Compound & Symmetry & System & Method & Remark & Result \\
\hline
tetragonal La2Sn2Sr(100) slab & #127 & 4.5 Å thick film & DFT-PBEsol & - & electronic density of states near the Fermi level (within about 0.2 eV) 1.322 states/eV per atom \\
tetragonal MnScSi(100) slab & #129 & 9.4 Å thick film & mBEEF & - & electronic density of states near the Fermi level (within about 0.2 eV) 0.595 states/eV per atom; spin polarization around the Fermi energy -10.47 %; largest atomic spin magnetic moment 3.431 μ_B \\
tetragonal Co5Ga4Mg(110) slab & #123 & 8.1 Å thick film & DFT-r2SCAN & doubtful & electronic density of states near the Fermi level (within about 0.2 eV) 0.516 states/eV per atom; spin polarization around the Fermi energy -12.10 %; largest atomic spin magnetic moment 1.682 μ_B \\
tetragonal Ga3Re(100) slab & #136 & 6.5 Å thick film & BEEF-vdW & - & electronic density of states near the Fermi level (within about 0.2 eV) 0.536 states/eV per atom \\
tetragonal As2BaFeRh(100) slab & #119 & 4.0 Å thick film & DFT-PBEsol & doubtful & electronic density of states near the Fermi level (within about 0.2 eV) 0.781 states/eV per atom; spin polarization around the Fermi energy -31.74 % \\
cubic Au2MgMn & #225 & - & DFT-PBEsol & - & electronic density of states near the Fermi level (within about 0.2 eV) 0.440 states/eV per atom; mean magnitude of the group velocity on the Fermi surface 8.113 10⁵ m/s; spin polarization around the Fermi energy -32.18 %; G_VRH 34.03 GPa; Young's modulus (Voigt–Reuss–Hill average) 92.91 GPa; second-order elastic constant C11 128.2 GPa \\
orthorhombic Ge2PtTi(010) slab & #26 & 6.4 Å thick film & r2SCAN+rVV10 & - & electronic density of states near the Fermi level (within about 0.2 eV) 0.550 states/eV per atom \\
RhPd & P3m1 & (11-20) surface, 5.4 Å film & rev-vdW-DF2 & - & electronic density of states near the Fermi level (within about 0.2 eV) 1.873 states/eV per atom \\
alpha-polonium(001) slab & - & 9.9 Å thick film & DFT-HSE06 & - & electronic density of states near the Fermi level (within about 0.2 eV) 0.557 states/eV per atom \\
tetragonal Fe2PrSi2(101) slab & #139 & 3.6 Å thick film & MS0 & - & electronic density of states near the Fermi level (within about 0.2 eV) 0.452 states/eV per atom; spin polarization around the Fermi energy -2.09 %; largest atomic spin magnetic moment 1.451 μ_B \\
orthorhombic AuHfN(100) slab & #59 & 9.2 Å thick film & r2SCAN+SOC & - & electronic density of states near the Fermi level (within about 0.2 eV) 0.210 states/eV per atom \\
tetragonal Rh2TaZn(100) slab & #139 & 4.1 Å thick film & DFT-PBEsol & - & electronic density of states near the Fermi level (within about 0.2 eV) 0.826 states/eV per atom \\
Ni5Ga2Sb & I4/mmm & (100) surface, 5.6 Å film & DFT (LDA) & - & electronic density of states near the Fermi level (within about 0.2 eV) 0.749 states/eV per atom \\
tetragonal Mg2PtSiSr(100) slab & #107 & 8.8 Å thick film & DFT-r2SCAN & - & electronic density of states near the Fermi level (within about 0.2 eV) 0.424 states/eV per atom \\
MoTaW2 & - & (010)-oriented film, ca. 11 Å thick, in the ordered crystal's own setting, outermost Mo sites occupied by Nb & DFT-PBEsol & - & electronic density of states near the Fermi level (within about 0.2 eV) 0.704 states/eV per atom \\
orthorhombic AlRuZr(100) slab & #63 & 8.2 Å thick film & DFT-r2SCAN & - & electronic density of states near the Fermi level (within about 0.2 eV) 0.568 states/eV per atom \\
trigonal Mn2O6Zn(10-10) slab & #162 & 12.4 Å thick film & vdW-DF-cx & - & electronic density of states near the Fermi level (within about 0.2 eV) 0.294 states/eV per atom; spin polarization around the Fermi energy 99.87 %; largest atomic spin magnetic moment 2.375 μ_B \\
tetragonal SbSc4Te3(100) slab & #139 & 14.5 Å thick film & DFT-PBEsol & - & electronic density of states near the Fermi level (within about 0.2 eV) 0.610 states/eV per atom \\
hexagonal Ca2Ga6La(10-10) slab & #191 & 12.7 Å thick film & DFT-r2SCAN & - & electronic density of states near the Fermi level (within about 0.2 eV) 0.755 states/eV per atom \\
cubic CSb2Ti6(101) slab & #225 & 9.6 Å thick film & BEEF-vdW & - & electronic density of states near the Fermi level (within about 0.2 eV) 1.208 states/eV per atom \\
rhombohedral Ga8MgNi6(0001) slab & #148 & 9.6 Å thick film & DFT-r2SCAN & - & electronic density of states near the Fermi level (within about 0.2 eV) 0.297 states/eV per atom \\
Mn2Pd3 & I4/mmm & (001) surface, 15.5 Å film & DFT (LDA) & not the ground state & electronic density of states near the Fermi level (within about 0.2 eV) 0.557 states/eV per atom; spin polarization around the Fermi energy -25.46 %; largest atomic spin magnetic moment 3.773 μ_B \\
tetragonal PtTa2 & #140 & - & DFT-HSE06 & - & electronic density of states near the Fermi level (within about 0.2 eV) 0.463 states/eV per atom \\
Pd2AsTe & P-6m2 & (11-20) surface, 7.9 Å film & optB86b-vdW & - & electronic density of states near the Fermi level (within about 0.2 eV) 0.499 states/eV per atom \\
AgAuIn & - & (001)-oriented film, about 9 Å thick, with tin in place of the outermost gold & DFT-PBEsol & doubtful & electronic density of states near the Fermi level (within about 0.2 eV) 0.328 states/eV per atom \\
tetragonal Al3CuPd4(110) slab & #123 & 4.3 Å thick film & r2SCAN+SOC & - & electronic density of states near the Fermi level (within about 0.2 eV) 0.414 states/eV per atom \\
cubic LaRhSi(001) slab & #198 & 6.3 Å thick film & HSE12s+SOC & - & electronic density of states near the Fermi level (within about 0.2 eV) 0.462 states/eV per atom \\
orthorhombic BaBi2Sn(110) slab & #63 & 9.0 Å thick film & DFT-r2SCAN & - & electronic density of states near the Fermi level (within about 0.2 eV) 0.574 states/eV per atom \\
Cu4MnTe4 & I-42m & - & DFT-HSE06 & - & electronic density of states near the Fermi level (within about 0.2 eV) 0.348 states/eV per atom; spin polarization around the Fermi energy 30.39 %; largest atomic spin magnetic moment 4.251 μ_B \\
tetragonal AuFe2Zr3(101) slab & #123 & 11.8 Å thick film & DFT-HSE06 & doubtful & electronic density of states near the Fermi level (within about 0.2 eV) 0.529 states/eV per atom \\
orthorhombic MoPt2(110) slab & #71 & 13.5 Å thick film & DFT-r2SCAN & - & electronic density of states near the Fermi level (within about 0.2 eV) 0.685 states/eV per atom \\
orthorhombic Co4Ni3(110) slab & #71 & 4.0 Å thick film & DFT-r2SCAN & - & electronic density of states near the Fermi level (within about 0.2 eV) 0.946 states/eV per atom; spin polarization around the Fermi energy -71.05 %; largest atomic spin magnetic moment 2.079 μ_B \\